{"compound": "Sr5Hf4O13 (Ruddlesden-Popper)", "system": "vanishing stress tensor", "method": "LDA", "remark": "not checked against measurements", "energy change on forming from 4 perovskite SrHfO3 + 1 rock-salt SrO [meV per formula unit]": 109.8}